With DFT-HSE06, we obtain for the neutral O$_{\mathrm{i}}$ defect in intermetallic BaCaLa$_2$Rh [P4/mmm] (vs. pure elements, 30 atoms/cell) (remark: doubtful: it includes the strain energy of another functional's geometry) an E$_{form}$ of -5.13 eV.
With DFT-HSE06, we obtain for the (100) facet of strontium chromium oxide (Sr$_3$Cr$_2$O$_8$) [C2] (12.9 Å thin film) (remark: doubtful: it includes the strain energy of another functional's geometry) a γ$_{surf}$ of 0.77 J/m2.